DFT results

compound	case	theory	remark	Et − Ev (+2/0), Al₀.₂₅Ga₀.₇₅N [eV]
V_O near the Al₂O₃/Al₀.₂₅Ga₀.₇₅N(0001) interface	Al₀.₂₅Ga₀.₇₅N(0001̄)/a-Al₂O₃, N face, interface 2, distance 1.1 Å into a-Al₂O₃	HISS	one site in one model; a nearby site is lower; a lower state of another sort isn't counted; the defect moves or rebonds away from this site; a lower structure may be missing; the same calculation in HSE06 missed its lab check	2.12